Computed values

HISS + transition-state theory with a kT/h prefactor run on unsaturated bond on a Si atom bonded to three other Si atoms, close to the interface of HfO2 on Si(001), 0.7 Å into the Si from interface 2, the lower (001) face of Si against HfO2, total charge 0, reaction: Si-H + NH3 → Si-NH2 + H2 (remark: one path at one site in one model; an end point may not be fully relaxed; more than one step, with one saddle converged; the products have a lower arrangement; not checked against measurements) finished: log10 of the ZPE-corrected reverse rate constant in s⁻¹ at 125 °C = -3.9, log10 of the ZPE-corrected reverse rate constant in s⁻¹ at 400 °C = 3.2